Computed values

Formula  Case  Method  Shortest Si(adsorbate)–Si(surface) bond length [angstrom]  Internal Si-H bond length of the adsorbate [angstrom]
SiH3 adsorbed on Ni/Si-terminated NiSi(111) precovered with 2.6 Si per nm²  1.16 nm² cell  rev-vdW-DF2  2.36  1.49